DFT results

## rhombohedral Mg₂₄CSe₂₃ (R3)
DFT-r2SCAN results
largest atomic spin magnetic moment: 1.199 μ_B